Simulation summary

| Crystal | Space group | Case | Method | Remark | Result |
|---|---|---|---|---|---|
| Cu3NbSe3Te | R3m | - | r2SCAN+D3(BJ)-ATM | - | lowest zone-center optical phonon frequency (negative if imaginary) 72.13 1/cm; direction-averaged optical dielectric constant 7.693; n_∞ (orientational average) 2.774 |
| FrBe2BO3F2 | R32 | - | LDA | - | direction-averaged optical dielectric constant 2.413; n_∞ (orientational average) 1.554; refractive index difference n_e − n_o -0.062 |
| Zr6BSi2 | P-62m | in the Ti6BSi2 lattice | BLYP | - | near-Fermi-level density of states (DOS, window half-width ≈ 0.2 eV) 0.831 states/eV per atom |
| tin mercury lead sulfide (Sn3Hg2PbS6) | P-31m | - | HISS+SOC | doubtful: it relaxed to a cell whose proportions differ from the given one's by over 8% | calculated band gap 0.00 eV |